SevenNet-l3i5+D3(BJ) (machine-learned potential) gives Y2SSe2 (R3m) (on the lattice of Bi2SSe2) an elastic constant C44 of 5.99 GPa and a Poisson's ratio (Hill average) of 0.304.